DFT results

With r2SCAN, we obtain for Cu₂ZnO₄ in I4₁/a, #88 an electron band mass of 5.10 m_e. With r2SCAN, we obtain for K₂AgCuF₆ in Fm3̄m, #225 an electron band mass of 1.00 m_e. With r2SCAN+rVV10, we obtain for CsLiSbCl₆ in P312, #149 an electron band mass of 10.00 m_e. Calculations on NaCuUSe₃ in Cmcm, #63 with r2SCAN yield an electron band mass of 2.70 m_e.